Crystal; Symmetry; System; Theory; Result
FeVSi₂; P2₁; -; PBEsol; volume 12 Å³ per atom
In₃Ga₃Sb₂As₄; Cm; (010) slab, thickness t = 12.8 Å; r²SCAN; "mean distance to the nearest neighbour 2.539 Å; distance between the film's outermost nuclei 11.55 Å; shortest distance between two atoms 2.445 Å"